compound; space group; case; lab value; functional; electron affinity [eV]
α-cristobalite silica(101); -; 12.3 Å film; SiO2 (amorphous): electron affinity = 0.9 eV (298 K); WC; 2.22
NaHgSe(010); C2/m, no. 12; 10.7 Å film; -; LDA; 3.49
Ba2SeH2; P-3m1; (10-11) surface, 13.9 Å film; -; r2SCAN; 0.54
pyrite-type lead dioxide(110); Pa3̄, no. 205; 3.8 Å film; -; HSE06; 6.35
ordered PbS₀.₂Te₀.₈(010); C2/m, no. 12; 6.7 Å film; -; HSEsol+SOC; 4.49
Cd₂HgS₂Te(100); I4̄m2, no. 119; 4.3 Å film; -; vdW-DF3-opt1; 4.35
Mg2CdZn2Te5; I-4m2; (100) surface, 8.9 Å film; -; TM; 3.45
CdPSe₂S; -; 2D slab; -; HSE06; 3.81
K₂AuCoO₄(010); Amm2, no. 38; 4.4 Å film; -; HSE06; 0.76
ordered Cd₀.₆Hg₀.₄S₀.₄Te₀.₆(010); Cm, no. 8; 4.4 Å film; -; HSE06; 3.49
HfSbTe(100); Immm, no. 71; 3.8 Å film; -; PBEsol; 4.07
Bi2Sb2S3Te3; Pm; sheet, 2 layers; -; r²SCAN+D3(BJ); 4.58
LaBrI₂; -; selenium-for-bromine substitution in a sheet, 1 in 8; -; PBEsol+D3(BJ); 5.70
scandium iodide; -; 2D slab; -; PBEsol; 4.08
CaPb₄S₅(001); Immm, no. 71; 10.4 Å film; -; LDA; 4.07
Cs2Sb2Al2O7; P-3m1; (10-10) surface, 9.9 Å film; -; BLYP; 2.42
GeSiC; I41md; (110) surface, 7.1 Å film; -; r²SCAN+SOC; 4.79
PbSe2; I4/mcm; (100) surface, 6.4 Å film; -; r²SCAN+rVV10; 4.93
ordered Mg₀.₅Hg₀.₂₅Zn₀.₂₅Te(112̄0); P3m1, no. 156; 11.2 Å film; -; PBEsol; 3.92
PbSbO₂I(100); Cmcm, no. 63; 11.5 Å film; -; HISS; 4.42
LaNiO6I; P312; (11-20) surface, 10.4 Å film; -; r²SCAN+rVV10; 5.45
SnSi8C; Cm; (010) surface, 3.7 Å film; -; HISS; 4.24
magnesium iodide; P3m1, no. 156; 2D slab, 1 layer; -; r²SCAN+D3(BJ); 2.44
ordered ZnSe₀.₆Te₀.₄(112̄0); R3m, no. 160; 8.2 Å film; -; r2SCAN; 3.45